When n = 3 Ruddlesden–Popper Sr₄Ti₃O₁₀ is calculated with r2SCAN+rVV10, the density is 5.11 g/cm³, the energy above competing phases is 0 meV/atom and the cohesive energy is 6.49 eV/atom. We ran r2SCAN+U on Cr₆O₁₁ in P-1, No. 2 and found that its density is 4.94 g/cm³, its energy above competing phases is 12 meV/atom and its states at Fermi level is 0.28 per eV per atom. When Rb2PbO2 in P-1 is calculated with r2SCAN+rVV10, the density is 5.57 g/cm³, the energy above competing phases is -13 meV/atom and the cohesive energy is 3.48 eV/atom. When Cd3ZnSe4 in P-43m is calculated with DFT-r2SCAN, the density is 5.49 g/cm³, the energy above competing phases is 9 meV/atom and the cohesive energy is 2.63 eV/atom. We ran DFT-r2SCAN on Cd₃Se₂S in Cmc2₁, No. 36 and found that its density is 5.28 g/cm³, its energy above competing phases is 2 meV/atom and its cohesive energy is 2.65 eV/atom. When AgCuZnSiTe4 in I-4 is calculated with DFT-r2SCAN, the density is 5.70 g/cm³, the energy above competing phases is 28 meV/atom and the cohesive energy is 2.96 eV/atom. When Ti2Nb3Mo4 in P-3m1 is calculated with DFT-r2SCAN, the density is 8.51 g/cm³, the energy above competing phases is 22 meV/atom, the cohesive energy is 5.78 eV/atom and the states at Fermi level is 1.05 per eV per atom. We ran r2SCAN+U on GaNbI₈ in Cmcm, No. 63 and found that its density is 4.47 g/cm³ and its energy above competing phases is -4 meV/atom.